14H-SiC (space group P3m1), +3% biaxial strain parallel to (10-10) / DFT-PBEsol / hole conductivity effective mass (directional harmonic mean): 0.650 m_e / average in-plane normal stress (+ tensile, − compressive): 14.82 GPa; vs experiment: unstrained SiC (α, P63mc): hole mass = 1 m_e (weighted average)
CrGaO3 (space group R32), +2.25% biaxial strain in the (0001) plane, other dimensions held / DFT-PBEsol (remark: doubtful) / hole conductivity effective mass (directional harmonic mean): 3.673 m_e
In2Ga4Se3S3, sheet / DFT-PBE / hole conductivity effective mass (directional harmonic mean): 2.627 m_e
Mg6S4SeTe (space group P3m1) / DFT-PBEsol / hole conductivity effective mass (directional harmonic mean): 0.448 m_e
Sn3N4 (space group I-43d) / DFT-PBEsol (remark: doubtful) / hole conductivity effective mass (directional harmonic mean): 0.878 m_e
anatase TiO2 (space group I41/amd), +1.6% equibiaxial strain in (100), other strain components zero / mBJ / hole conductivity effective mass (directional harmonic mean): 2.048 m_e; vs experiment: unstrained TiO2 (anatase, I41/amd): hole mass = 0.8 m_e (298 K)
CdZnSSe (space group P3m1), +2.4% uniaxial strain along [0001] / LAK / hole conductivity effective mass (directional harmonic mean): 0.424 m_e
AgCuCl2 (space group P3m1) / DFT (LDA) / hole conductivity effective mass (directional harmonic mean): 0.665 m_e